Computed values

Ni [Fm-3m], freestanding 0.8-nm-thick (111)-oriented thin film, number of atomic layers N = 4 by r²SCAN on rescaled PBEsol geometries => density of states at the Fermi level 1.04 states/(eV atom)
anatase polymorph of TiO2 with 1 La and 1 P incorporated substitutionally at Ti sites for every 16 formula units, relaxed to zero stress, lowest-energy configuration sampled, SG P1, axes as in ideal anatase, a ≤ b by DFT (PBEsol) (remark: not checked against measurements; includes local shifts around the defects) => site-averaged Ti polar displacement δ_a 0.004 Å, average polar displacement of Ti along b 0.005 Å, average polar displacement of Ti along c 0.000 Å
protonolysis reaction YCl3 + CH3CH(CH3)OH → Y(CH3CH(CH3)O)Cl2 + HCl in the gas phase by PW6B95-D3(BJ)//ωB97X-D3(BJ) (remark: the same calculation in ωB97M-V missed its lab check on transition metals' reaction enthalpies) => H(products) − H(reactants) at 298 K 27.9 kJ/mol
H2(ads) → 2 H(ads) on Mo(110) covered with 3.6 PF3 nm⁻², cell cross-section 1.12 nm^2 by RPBE//rev-vdW-DF2 => E_TS − E(separately adsorbed products) 1.05 eV